{"formula": "FeNiB2", "sg": "Pmn2_1, #31", "xc": "DFT (PBE)", "remark": "doubtful", "density of states within about 0.2 eV of the Fermi level [states/eV per atom]": 0.380}
{"formula": "CrB-type MoB", "xc": "r2SCAN meta-GGA", "density of states within about 0.2 eV of the Fermi level [states/eV per atom]": 0.423, "mean Fermi velocity [10⁵ m/s]": 6.077}
{"formula": "Mg2Cu3O5", "sg": "I-4m2, #119", "case": "pressurized to 12 GPa", "xc": "DFT (PBE)", "density of states within about 0.2 eV of the Fermi level [states/eV per atom]": 0.408, "spin polarisation near the Fermi level [%]": 7.02, "largest spin moment on one atom [μB]": 0.550}
{"formula": "WTe2", "case": "2D slab, under an in-plane biaxial strain of +1.6%", "xc": "DFT (PBEsol)", "density of states within about 0.2 eV of the Fermi level [states/eV per atom]": 0.152, "energy relative to the unstrained cell [meV/atom]": 7.589, "mean in-plane stress, positive in tension [N/m]": 2.077}
{"formula": "ScCu2", "sg": "I4/mmm, #139", "xc": "WC", "density of states within about 0.2 eV of the Fermi level [states/eV per atom]": 0.389, "mean Fermi velocity [10⁵ m/s]": 5.001}
{"formula": "AgGaSe2", "sg": "P3m1, #156", "case": "with the lattice vectors of AgInSe2", "xc": "DFT (PBE)", "density of states within about 0.2 eV of the Fermi level [states/eV per atom]": 0.308}
{"formula": "YGa3N4", "sg": "Pmmm, #47", "case": "with the lattice vectors of YIn3N4", "xc": "DFT (PBE)", "remark": "doubtful", "density of states within about 0.2 eV of the Fermi level [states/eV per atom]": 0.140}
{"formula": "WO2Cl", "sg": "P4/mmm", "xc": "DFT-LDA", "density of states within about 0.2 eV of the Fermi level [states/eV per atom]": 0.332, "mean Fermi velocity [10⁵ m/s]": 6.465}
{"formula": "TaMnB4", "sg": "R3m, #160", "case": "+1% (0001) biaxial strain", "xc": "DFT (PBE)", "density of states within about 0.2 eV of the Fermi level [states/eV per atom]": 0.400, "spin polarisation near the Fermi level [%]": 16.30, "largest spin moment on one atom [μB]": 1.490}
{"formula": "Ti2PdZn", "sg": "P4/mmm, #123", "xc": "DFT (PBEsol)", "density of states within about 0.2 eV of the Fermi level [states/eV per atom]": 1.054, "mean Fermi velocity [10⁵ m/s]": 2.653}
{"formula": "Co6TiSi2", "sg": "P-6, #174", "case": "pressurized to 9 GPa", "xc": "DFT (PBEsol)", "density of states within about 0.2 eV of the Fermi level [states/eV per atom]": 1.034}
{"formula": "NiAl7", "sg": "C2/m", "case": "-1.5% biaxial strain in the (001) plane", "xc": "DFT (PBEsol)", "remark": "doubtful: the k-mesh, or the interpolation on it, may be too coarse", "density of states within about 0.2 eV of the Fermi level [states/eV per atom]": 0.399}
{"formula": "GaTiO3", "sg": "Pm-3m, #221", "xc": "r2SCAN meta-GGA", "density of states within about 0.2 eV of the Fermi level [states/eV per atom]": 0.288}
{"formula": "Sn3Se2", "sg": "P2_1/m, #11", "xc": "DFT (PBE)", "density of states within about 0.2 eV of the Fermi level [states/eV per atom]": 0.223}
{"formula": "CeScSi-type GdTiGe", "case": "-3% (001) biaxial strain", "xc": "r2SCAN meta-GGA", "density of states within about 0.2 eV of the Fermi level [states/eV per atom]": 0.352, "spin polarisation near the Fermi level [%]": 20.16, "largest spin moment on one atom [μB]": 7.047}
{"formula": "Hf2VN3", "sg": "P-3m1", "case": "on the lattice of Hf2ZrN3", "xc": "DFT (PBEsol)", "density of states within about 0.2 eV of the Fermi level [states/eV per atom]": 0.537}
{"formula": "Cr3TiSi4", "sg": "R3, #146", "xc": "DFT (PBEsol)", "density of states within about 0.2 eV of the Fermi level [states/eV per atom]": 0.696}
{"formula": "B2 AlIr", "sg": "Pm-3m, #221", "xc": "r2SCAN+SOC", "remark": "doubtful", "density of states within about 0.2 eV of the Fermi level [states/eV per atom]": 0.221}
{"formula": "SnBi", "sg": "Fm-3m, #225", "xc": "WC", "density of states within about 0.2 eV of the Fermi level [states/eV per atom]": 0.599}
{"formula": "Lu2Sc2Ge3", "sg": "P-6m2", "case": "at 6 GPa", "xc": "DFT (PBEsol)", "density of states within about 0.2 eV of the Fermi level [states/eV per atom]": 0.809}
{"formula": "W3GeSi5", "sg": "Imm2, #44", "xc": "DFT (PBEsol)", "remark": "doubtful", "density of states within about 0.2 eV of the Fermi level [states/eV per atom]": 0.110}
{"formula": "Pt2Al3", "sg": "P-3m1", "xc": "WC", "density of states within about 0.2 eV of the Fermi level [states/eV per atom]": 0.174}
{"formula": "TiTaTe4", "sg": "P-3m1, #164", "case": "-4.5% uniaxial strain parallel to [11-20]", "xc": "DFT-LDA", "density of states within about 0.2 eV of the Fermi level [states/eV per atom]": 0.622, "energy relative to the unstrained cell [meV/atom]": 16.45, "uniaxial stress, positive in tension [GPa]": -4.435}
{"formula": "LiRu3Si2", "sg": "P6/mmm, #191", "case": "with the lattice vectors of YRu3Si2", "xc": "PW91", "density of states within about 0.2 eV of the Fermi level [states/eV per atom]": 0.919, "spin polarisation near the Fermi level [%]": -11.04, "largest spin moment on one atom [μB]": 0.504}